Crystal & Space group & System & Theory & Density of states at the Fermi level [states/(eV atom)] \\
\hline
Ta$_{2}$N & P$\bar{3}$m1 & freestanding 1.17-nm-thick (01$\bar{1}$1)-oriented thin film, 15 atomic layers, both faces Ta-terminated and cut 0.18 Å above the next N layer & r2SCAN & 0.597 \\